Calculated properties

hexagonal La<sub>2</sub>O<sub>3</sub>, Y-Y pair (Y<sub>La</sub>–Y<sub>La</sub>), charge -1, spin 1/2, about C1 symmetry, nucleus: La with 7 O at 2.34 to 2.93 Å, 3.79 Å from the atom with the most spin by hybrid DFT (HSE06) (remark: the defect's images may have set the spin's place; the isotropic part lacks core polarization) => isotropic ¹³⁹La hyperfine coupling a -2.07 MHz, axial ¹³⁹La hyperfine coupling b (A∥ = a + 2b) 5.03 MHz
isolated graphene monolayer, one impact of a neutral 25 eV Ne atom, incident along the normal, aimed at a point 0.1 Å from the highest C atom, on a line that passes 0.10 Å from C at the top and 1.36 Å from C at the top, slab at 0 K, depths below the host's highest atom, negative above it by r²SCAN molecular dynamics (remark: one trajectory, not a mean) => distance from the projectile to its nearest atom (at 51.8 fs) 3.43 Å
F diffusion along the Rh(111)/N-terminated WC-type TaN(0001) coincidence interface, coincidence-site match of 16:13 surface cells, θ = 13.9°, TaN strain 1.5%, 1.5% by DFT-PBEsol (remark: the same calculation in r2SCAN missed its lab check; an idealized interface; some host atoms leave their sites in the lowest form; the defect probably lies lower away from the interface) => segregation energy from its most stable site in bulk Rh (negative if bound) -1.82 eV
amorphous 4:1:1 indium-gallium-zinc oxide, In atom (with a share of the trapped electrons; neighbours O at 2.05, 2.12 and 2.18 Å; nearest metal In at 2.81 Å; 3.8 Å from the defect) at interstitial H (charge -1; as a hydroxyl; nearest metals In at 2.6 Å, In at 2.6 Å, In at 2.7 Å, Ga at 3.1 Å and In at 3.1 Å) by DFT (r2SCAN) (remark: a learned potential made the glass; metals trap two of the electrons, and in HSE06 such forms are almost never as stable as charge +1; includes a lasting rearrangement of the glass) => gain of s electrons in the atom's sphere (relative to the same atom without the defect) 0.10
Mg atom inserted into amorphous SiOCN containing 11% H, q = +1, midgap Fermi level, mean over the most stable site in each supercell by PBEsol on r²SCAN geometries (remark: not checked against measurements; the glass is a bond-switching model; charge or spin leaves the guest in some cells; the glass settled further in some cells) => solution energy (against bulk Mg) 0.38 eV, solution energy (against a free Mg atom) -1.33 eV
Au/hydroxylated α-Al<sub>2</sub>O<sub>3</sub>(0001) (single adatom, 15.3 bridging OH per nm²) by transition-state theory on r²SCAN+rVV10 (remark: this method missed its lab check on barriers) => rate per path of hopping in the easiest direction (25 °C) 70000 s⁻¹, rate per path of hopping in the easiest direction (100 °C) 2.2e+06 s⁻¹, rate per path of hopping in the easiest direction (250 °C) 1.1e+08 s⁻¹, rate per path of hopping in the easiest direction (400 °C) 9.7e+08 s⁻¹
aqueous-phase scission of the Si-N linkage of the cluster Si(OH)<sub>2</sub>F-NHSiH<sub>3</sub> (model for Si3N4) by HO<sub>2</sub>⁻, keeping the anion's O-O bond unbroken, associative attack at 1 molar etchant, with 3 more water molecules included explicitly by LC-ωPBE-D3(BJ)/SMD//B3LYP-D4 (remark: this method missed its lab check) => Gibbs energy of the reactant complex relative to the separated reactants (25 °C) -20.3 kJ/mol, Gibbs energy of the first transition state relative to the separated reactants (Si-O forms, 25 °C) 13.1 kJ/mol, Gibbs energy of the first intermediate relative to the separated reactants (adduct, 25 °C) -15.3 kJ/mol, Gibbs energy of the second intermediate relative to the separated reactants (adduct, 25 °C) 8.4 kJ/mol, Gibbs energy of the third transition state relative to the separated reactants (Si-N breaks, 25 °C) 24.3 kJ/mol, Gibbs energy of the product complex relative to the separated reactants (25 °C) -37.9 kJ/mol
a-GaZnO (Ga:Zn = 5:1), Ga atom (bonded to 4 O at 1.82 to 1.85 Å), non-defective cell, melt-quench realization 4 by DFT (r2SCAN) (remark: such values missed their lab check; a learned potential made the glass; the sign means little, as η is near 1) => quadrupole coupling C_Q of ⁷¹Ga 7.2 MHz, field-gradient asymmetry η 0.91
Hf(NH3)Cp adsorbed on Hf/N-terminated HfN(100) by RPBE//rev-vdW-DF2 (remark: the same calculation in rev-vdW-DF2 missed its lab check; some starts fell apart, so it may be short-lived) => formation energy (against Hf(s), CH4(g), NH3(g) and H2(g)) 6.34 eV
amorphous InGaZnO4, one Ar atom, at one cell's bottleneck, in a ring of 3 Ga, 2 In and 5 O atoms, centred 1.79 Å from the nearest atom of the undisturbed glass, closest contact Ar to O 2.47 Å by r²SCAN+rVV10 (remark: a learned potential made the glass; bonds of the glass change; a lower path may be missing) => length of the hop over the barrier 5.4 Å, largest net move of an atom of the glass in the hop over the barrier 1.0 Å, barrier of that single hop from its shallower side (at coarser settings) 1.74 eV, barrier of that single hop from its deeper side (at coarser settings) 3.15 eV
a-InZnO (In:Zn = 1:1), O atom (bonded to 2 In and 2 Zn; 3.16 Å from the defect) at interstitial H (charge -1; as a hydroxyl; nearest metals In at 2.2 Å, Zn at 2.3 Å, Zn at 2.3 Å, Zn at 2.5 Å and Zn at 2.8 Å) by HSE06 on r²SCAN geometries (remark: such values missed their lab check; a learned potential made the glass; it may ionize in a larger cell; metals trap two of the electrons, and in HSE06 such forms are almost never as stable as charge +1) => quadrupole coupling C_Q of ¹⁷O -2.33 MHz
monoclinic HfO2 (space group P21/c), Ag on Hf's site, charge +2, spin 1/2, about C1 symmetry, nucleus: O with 1 Ag at 2.07 Å and 3 Hf at 2.17 to 2.36 Å, 2.71 Å from the atom with the most spin by DD-PBE0 on HSE06 geometries => isotropic ¹⁷O hyperfine coupling a -5.06 MHz, axial ¹⁷O hyperfine coupling b (A∥ = a + 2b) -5.33 MHz, quadrupole coupling eQVzz/h of ¹⁷O -7.54 MHz, net spin on the atom (in its Voronoi cell) 0.033 electrons
a-InGaO (In:Ga = 1:5), hydroxyl's O at interstitial H (charge -1; with two electrons trapped on metals) by LAK ΔSCF on r²SCAN geometries (remark: a learned potential made the glass; without the cell's charged background, about 0.2 eV higher per unit of positive charge; some sites may ionize in a larger cell; some sites aren't minima in HSE06; most sites include a lasting rearrangement of the glass; most sites are probably less stable than at charge +1) => core-level O 1s binding-energy shift (relative to its element's mean in the defect-free film, mean over the 3 sites where it's bonded to 1 In and 2 Ga) 1.42 eV
OSG (SiCOH) with one methyl group per three Si atoms (modeled as Si<sub>30</sub>C<sub>10</sub>O<sub>55</sub>H<sub>30</sub>), reaction Si-O + CH3OH → Si-OCH3 + H-O of one molecule with one Si-O bond, one representative site, d(Si–O) = 1.64 Å, ∠Si–O–Si = 132°, attacked Si bound to 3 O + 1 C, leaving O to 2 Si by PBE0-D3(BJ) on r²SCAN+rVV10 geometries (remark: not checked against measurements; the glass is a bond-switching model) => energy of the molecule beside the bond before it reacts (relative to the free gas and the empty glass) -0.43 eV
amorphous In-Ga-Zn oxide (In:Ga:Zn = 1:1:2), O atom (bonded to 1 In, 1 Ga and 1 Zn; 3.40 Å from the defect) at an O vacancy (charge +2; the missing O was bonded to 2 In, 1 Ga and 1 Zn; nearest metals In at 2.3 Å, Zn at 2.5 Å, Ga at 2.8 Å, In at 2.8 Å and Ga at 3.0 Å) by DFT (r2SCAN) (remark: not checked against measurements; a learned potential made the glass; without the cell's charged background, about 0.2 eV higher per unit of positive charge; with the core hole its sign may differ) => initial-state O 1s binding-energy shift (relative to its element's mean in the defect-free film) 0.01 eV, initial-state O 1s binding-energy shift (relative to the same atom without the defect) 0.07 eV
cubic Y<sub>2</sub>O<sub>3</sub> (space group Ia-3), Si-vacancy pair (Si<sub>Y</sub>–V<sub>O</sub>), charge +2, spin 1/2, on the Y site with 6 O at a mean 2.28 Å, about C1 symmetry, nucleus: O with 4 Y at 2.20 to 2.36 Å, 6.06 Å from the atom with the most spin by r²SCAN on HSE06 geometries (remark: in a test radical the isotropic part was over 25% off the all-electron value) => isotropic ¹⁷O hyperfine coupling a -11.6 MHz, axial ¹⁷O hyperfine coupling b (A∥ = a + 2b) -1.50 MHz
Al<sub>2</sub>SbAs (space group P-4m2), Mg atom occupying an Al lattice site, ordered alloy by hybrid DFT (HSE06) (remark: this charge state isn't settled) => distance from the Mg atom to its nearest neighbour, As (charge -1) 2.59 Å, displacement of the Mg atom from the lattice site (charge -1) 0.08 Å
gaseous CoCp(py), name: (cyclopentadienyl)(pyridine)cobalt by binary-encounter-Bethe (BEB) theory on G0W0 levels//ωB97X-D3(BJ) (remark: not checked against measurements) => total electron-impact ionization cross section at 50 eV 29.9 Å², total electron-impact ionization cross section at 70 eV 31.8 Å², total electron-impact ionization cross section at 100 eV 31.3 Å², total electron-impact ionization cross section at 200 eV 25.7 Å², total electron-impact ionization cross section at 500 eV 15.7 Å², total electron-impact ionization cross section at 1000 eV 9.68 Å²
beta-Ga2O3 (space group C2/m), Mg on Ga's site next to S on O's site, charge +3, on the O site with 3 Ga at 1.84 to 1.94 Å and the Ga site with 6 O at 1.94 to 2.07 Å, atom: S with 2 O at 1.60 to 1.61 Å, 1 Ga at 2.37 Å and 1 Mg at 2.50 Å, part of the defect by PBEsol ΔSCF on r²SCAN geometries (remark: such values missed their lab check, which had only other elements) => core-level S 2p binding-energy shift (relative to S on O's site at charge 0) 5.27 eV
RuAl (space group Pm-3m), random vacancies on the Al sublattice, defects on 6.1 out of 100 sites in the crystal or 12% of aluminum positions, ferromagnetic start, no atomic motion, orientational average, majority and minority spins conducting in parallel by LDA + Kubo-Greenwood on PBEsol geometries (remark: spin mixing could raise it; relaxed without spin) => residual resistivity 38.6 μΩ cm, residual resistivity per defect concentration 6.3 μΩ cm per % of sites
isolated Hf atom on substrate-free 1H-MoTe<sub>2</sub> single layer with a through-thickness Te divacancy, one Te atom missing from each face at the same lateral site by r²SCAN+rVV10 (remark: this method missed its lab check; at its deepest site the atom has taken the place of one Mo, which it pushed off) => binding energy (at its deepest site, against the free atom, positive if bound) 6.55 eV, energy relative to bulk Hf (at its deepest site) 0.14 eV, energy relative to an adatom on the pristine sheet (at its deepest site) -4.41 eV
GaN(10-10) (clean surface), surface N atom (bonded to H and 3 Ga; level with the adsorbate-free surface's top heavy atom) beside reacted HCOOH (split into CHO2 (on Ga) and H (on N)), θ = 1.01 nm⁻² by r²SCAN on r²SCAN+rVV10 geometries (remark: other products may be lower) => Bader charge of N (ground state) -1.50 e, Bader charge of N (with the core hole, counting its charge) -1.33 e
Ba- and Nb-codoped o-HfO<sub>2</sub> (Pca2₁), Ba at 6.25% and Nb at 12.5% of the cation sublattice, stress-free, single Hf<sub>26</sub>Nb<sub>4</sub>Ba<sub>2</sub>O<sub>64</sub> special quasirandom structure, lowest-barrier path found without constraints for polarization reversal in 32 formula units by DFT (LDA) (remark: not checked against measurements; the saddle is unconfirmed) => switching barrier 23.6 meV per formula unit
2H-MoTe<sub>2</sub> (space group P6<sub>3</sub>/mmc), Cr atom occupying a Mo lattice site, growth conditions chosen to minimise the dopant's formation energy, chemical potentials of -1.16 eV (Cr) and -0.92 eV (Mo) referenced to the elements by r²SCAN+rVV10 with HSE06 band edges (remark: a lower state may be missing; the defect may not keep this charge in a larger cell; not checked against measurements) => formation energy with Fermi level at valence band top (charge +1) 1.40 eV
amorphous 3:1:1 indium-gallium-zinc oxide, O atom (bonded to 2 In and 2 Ga; 4.00 Å from the defect) at an O vacancy holding one H (charge -1; as H on metal; the missing O was bonded to 2 In and 2 Zn; nearest metals Zn at 1.7 Å, Zn at 1.9 Å, In at 2.4 Å, Zn at 2.5 Å and Ga at 3.2 Å) by DFT (r2SCAN) (remark: not checked against measurements; a learned potential made the glass; it may ionize in a larger cell; metals trap two of the electrons, and in HSE06 such forms are almost never as stable as charge +1; includes a lasting rearrangement of the glass; without the cell's charged background, about 0.2 eV higher per unit of positive charge; with the core hole its sign may differ) => initial-state O 1s binding-energy shift (relative to its element's mean in the defect-free film) 0.88 eV, initial-state O 1s binding-energy shift (relative to the same atom without the defect) -0.10 eV
a-GaZnO (Ga:Zn = 1:1), Ga atom (bonded to 4 O; 3.28 Å from the defect) at an O vacancy (charge 0; the missing O was bonded to 1 Ga and 2 Zn; nearest metals Ga at 1.5 Å, Zn at 1.8 Å, Zn at 2.1 Å, Ga at 2.8 Å and Ga at 3.3 Å) by HSE06 on r²SCAN geometries (remark: such values missed their lab check; a learned potential made the glass; the sign means little, as η is near 1) => quadrupole coupling C_Q of ⁷¹Ga -11.9 MHz
zinc-blende GaAs (space group F-43m), As self-interstitial, M<sub>tot</sub> = 0 μ_B at q = +1, M<sub>tot</sub> = 1 μ_B at q = 0, metastable state at q = 0 by DD-r²SCAN (remark: such values missed their lab check) => relaxation energy (charge +1, from the geometry of charge 0) 0.76 eV
(101) facet of SiO<sub>2</sub> in the α-cristobalite phase capped with 4.9 Cl per nm², C atom (in CH3; bonded to 3 H, and to Si of the surface) of reacted AlMe2Cl (split into CH3AlCl2 (with Cl from the slab, on Cl) and CH3 (on Si)), θ = 0.61 nm⁻² by PBEsol ΔSCF on r²SCAN+rVV10 geometries (remark: its lab check passed, but had no case like this; other products may be lower) => core-level C 1s binding energy (from the vacuum level of the adsorbate-free surface, calibrated to one measured line) 289.69 eV
interstitial H in amorphous In-Ge oxide (In:Ge = 5:1), 155-atom sample no. 2, Fermi level at the conduction band minimum, against ½H2 by HSE06 (relaxed in HSE06) (remark: a learned potential made the glass; the activation energy is too high, to judge by measurements on In-Ga-Zn oxides; corrected for the glass's own relaxation) => lowest formation energy plus long-range migration barrier (charge +1) -0.44 eV
TiSi<sub>2</sub> (space group Fddd), substrate-free layer, 0.62 nm thick, parallel to the (010) plane, a the smallest lattice constant and c the largest, thickness 9 atomic layers, Si outermost on each face with the cut 0.72 Å above the next Ti layer, ordered one-sided adsorption of 4.9 F atoms per square nanometer on top, conduction parallel to [100] at 300 K by RPBE on rescaled r²SCAN geometries (remark: not checked against measurements) => ballistic conductance per width (Fermi level shifted by -0.2 eV) 2.99 G₀/nm, ballistic conductance per width (Fermi level shifted by -0.1 eV) 2.44 G₀/nm, ballistic conductance per width (Fermi level shifted by +0.1 eV) 2.75 G₀/nm, ballistic conductance per width (Fermi level shifted by +0.2 eV) 3.53 G₀/nm
amorphous 1:2:1 indium-gallium-zinc oxide, O atom (bonded to 1 In and 3 Ga; 2.67 Å from the defect) at an O vacancy (charge 0; the missing O was bonded to 1 In and 3 Ga; nearest metals Ga at 1.4 Å, In at 2.0 Å, Ga at 2.3 Å, Ga at 2.6 Å and Ga at 3.5 Å) by HSE06 on r²SCAN geometries (remark: such values missed their lab check; a learned potential made the glass; the sign means little, as η is near 1) => quadrupole coupling C_Q of ¹⁷O -3.26 MHz
oxygen vacancy with incorporated hydrogen near the interface between amorphous Al<sub>2</sub>O<sub>3</sub> and the amorphous InGaZnO<sub>4</sub> beneath it, 2.0 Å into the a-Al<sub>2</sub>O<sub>3</sub> from interface 1 by DFT (r2SCAN) (remark: one site in one model; the defect moves or rebonds away from this site; a lower structure may be missing; the passivant doesn't stay bonded at the defect; includes a wider rearrangement of the stack; its depth differs with its charge; not checked against measurements) => passivation reaction energy (negative if exothermic) exchanging atoms with H2 molecules (Fermi level at mid-gap of amorphous InGaZnO4) -1.55 eV